Calculated properties

Compound & Symmetry & System & Method & Remark & Result \\
\hline
β-Ga2O3 & C2/m & Ti on Ga's site next to Zn on Ga's site, charge +1, spin 1/2, on the Ga site with 4 O at a mean 1.84 Å and the Ga site with 6 O at a mean 2.00 Å, about C1 symmetry, nucleus: Ga with 4 O at 1.83 to 1.87 Å, 3.29 Å from the atom with the most spin & DD-PBE0 on HSE06 geometries & - & quadrupole coupling eQVzz/h of ⁶⁹Ga 19.4 MHz; net spin on the atom (in its Voronoi cell) -0.002 electrons \\
LaF3(0001) slab & - & top La atom (originally bonded to 9 F) carrying 2 CH3CN, 1.33 nm² surface cell & r2SCAN+rVV10 & a state may be metastable & Bader charge of the La atom 2.39 e; total Bader charge of the ligands 0.07 e; outward displacement of the La atom 0.04 Å; length of the La atom's shortest bond to the surface 2.38 Å; number of the La atom's remaining bonds to the surface 8 \\